Calculated properties

r2SCAN meta-GGA run on TiNiAl4 (Amm2) finished: volume = 14.4 Å³/atom
BEEF-vdW run on Bi2BrS4Sc (#12) finished: mean electron mass = 0.35 m_e
MACE-MPA-0+D3(BJ) (machine-learned potential) run on LiNaO4Se (#216) finished: energy of formation = -1.37 eV/atom
HSEsol run on GeMnRhTi (#216) finished: computed band gap = 1.05 eV
r2SCAN+SOC run on Mg3Si2 (#127) finished: volume = 19.0 Å³/atom
HSE06 hybrid DFT run on Ge2HfLaNi2 (#164) finished: energy of formation = -0.84 eV/atom
HSE06 hybrid DFT run on RbSe4TlY2 (#187) finished: computed smallest direct gap = 3.328 eV, hole mass (harmonic mean over directions) = 0.708 m_e
r2SCAN+D3(BJ)-ATM run on CsGaTe2 (C2) (remark: doubtful: it includes the strain energy of another functional's geometry) finished: energy of formation = -0.83 eV/atom
r2SCAN meta-GGA run on Ni2CuGa (P4/mmm) (remark: doubtful) finished: mean Fermi velocity = 3.854 10⁵ m/s
GGA-PBEsol run on CuIn5S4Se4 (#111) finished: bulk modulus = 32 GPa
rev-vdW-DF2 run on rhombohedral CNi3 finished: volume = 9.7 Å³/atom
r2SCAN meta-GGA run on CoPt8 (I4/mmm) finished: volume = 14.9 Å³/atom
r2SCAN meta-GGA run on Mo5V3 (#123) finished: energy of formation = -0.13 eV/atom
PBEsol on HSE06 bands with spin–orbit coupling run on pseudocubic P4Si3 (#215), -1.5% (110) biaxial strain finished: electron mobility at 300 K (normal to the strained plane) = 614.8 cm²/(V s), hole mobility at 300 K (mean over directions) = 224.4 cm²/(V s), hole mobility at 300 K (in the strained plane, on average) = 290.4 cm²/(V s), hole mobility at 300 K (normal to the strained plane) = 92.37 cm²/(V s)
r2SCAN meta-GGA run on Ca3NbN3 (Cmcm) (remark: doubtful) finished: hole mass (harmonic mean over directions) = 0.488 m_e
BEEF-vdW run on Al7Ru (#123) finished: volume = 15.4 Å³/atom
PBE0 run on Sc3In2Al2N7 (R-3m), +2% biaxial strain in the (0001) plane, other dimensions held finished: computed band gap = 2.49 eV
r2SCAN+D3(BJ) run on CsLiSnBr2Cl4 (C2) (remark: doubtful) finished: hole mass (harmonic mean over directions) = 4.962 m_e
GGA-PBEsol run on ordered Na0.5K0.5H (#160) (remark: without LO-TO splitting) finished: top optical phonon = 873 cm-1
MN12-SX run on InNaSeTe (#24) finished: computed band gap = 1.97 eV
PET-MAD-S 1.6 (machine-learned potential) run on CsCu2F3 (#71) (remark: doubtful: it relaxed to a cell whose proportions differ from the given one's by over 8%; without LO-TO splitting) finished: top optical phonon = 428 cm-1
rVV10 run on Cl6Li2Re (#148) (remark: without LO-TO splitting) finished: top optical phonon = 326 cm-1
GGA-PBEsol run on GeMo2SiTa2 (#99) (remark: without LO-TO splitting) finished: top optical phonon = 394 cm-1
BLYP run on Pb2SSeSn2Te2 (#6) finished: computed band gap = 0.79 eV